DFT results

AgIn$_3$Bi$_2$ (Cmcm, #63)
functional: r²SCAN+rVV10
width of the energy range where the principal components of Re ε differ in sign: 0.00 eV
avg. Im ε$_{inter}$ for λ from 800 to 2500 nm: 67

SrCu2Zn5 (Immm)
functional: r2SCAN meta-GGA
width of the energy range where the principal components of Re ε differ in sign: 0.00 eV
avg. Im ε$_{inter}$ for λ from 800 to 2500 nm: 52

ZrMoAl (Amm2, #38)
functional: r2SCAN meta-GGA
width of the energy range where the principal components of Re ε differ in sign: 0.00 eV
avg. Im ε$_{inter}$ for λ from 800 to 2500 nm: 52

YGaSi (P6$_3$/mmc, #194)
functional: r2SCAN meta-GGA
width of the energy range where the principal components of Re ε differ in sign: 0.00 eV
avg. Im ε$_{inter}$ for λ from 800 to 2500 nm: 40

ErMgPd (P$\bar{6}$2m, #189)
functional: r2SCAN meta-GGA
width of the energy range where the principal components of Re ε differ in sign: 0.00 eV
avg. Im ε$_{inter}$ for λ from 800 to 2500 nm: 45

Sc$_5$ZrPt$_4$ (P4/mmm, #123)
functional: r2SCAN meta-GGA
width of the energy range where the principal components of Re ε differ in sign: 0.00 eV
avg. Im ε$_{inter}$ for λ from 800 to 2500 nm: 36

ordered CaIn$_{0.8}$Al$_{0.2}$ (P4/mmm, #123)
functional: r2SCAN meta-GGA
width of the energy range where the principal components of Re ε differ in sign: 0.00 eV
avg. Im ε$_{inter}$ for λ from 800 to 2500 nm: 12

SrPd$_2$Bi$_2$ (C2/m, #12)
functional: r²SCAN+rVV10
width of the energy range where the principal components of Re ε differ in sign: 0.00 eV
avg. Im ε$_{inter}$ for λ from 800 to 2500 nm: 17

YAg$_2$Al$_5$ (Immm, #71)
functional: r2SCAN meta-GGA
width of the energy range where the principal components of Re ε differ in sign: 0.00 eV
avg. Im ε$_{inter}$ for λ from 800 to 2500 nm: 37

Ni$_3$Pt$_3$Al$_2$ (Pmmm, #47)
functional: r2SCAN meta-GGA
width of the energy range where the principal components of Re ε differ in sign: 0.00 eV
avg. Im ε$_{inter}$ for λ from 800 to 2500 nm: 38

Zn$_7$GaAl$_4$ (P$\bar{3}$m1, #164)
functional: r2SCAN meta-GGA
width of the energy range where the principal components of Re ε differ in sign: 0.00 eV
avg. Im ε$_{inter}$ for λ from 800 to 2500 nm: 67

ordered MgGa$_{0.5}$Al$_{1.5}$ (R$\bar{3}$m, #166)
functional: r2SCAN meta-GGA
width of the energy range where the principal components of Re ε differ in sign: 0.00 eV
avg. Im ε$_{inter}$ for λ from 800 to 2500 nm: 68

Y5Ni3 (P63/mcm)
functional: r2SCAN meta-GGA
width of the energy range where the principal components of Re ε differ in sign: 0.00 eV
avg. Im ε$_{inter}$ for λ from 800 to 2500 nm: 46

In$_4$GaBi$_2$ (Cmmm, #65)
functional: r²SCAN+rVV10
width of the energy range where the principal components of Re ε differ in sign: 0.00 eV
avg. Im ε$_{inter}$ for λ from 800 to 2500 nm: 59

ordered Sr$_{0.5}$Ca$_{0.5}$Ni (Amm2, #38)
functional: r2SCAN meta-GGA
width of the energy range where the principal components of Re ε differ in sign: 0.00 eV
avg. Im ε$_{inter}$ for λ from 800 to 2500 nm: 20

CaNi$_2$Sn$_2$ (C2/m, #12)
functional: r2SCAN meta-GGA
width of the energy range where the principal components of Re ε differ in sign: 0.00 eV
avg. Im ε$_{inter}$ for λ from 800 to 2500 nm: 32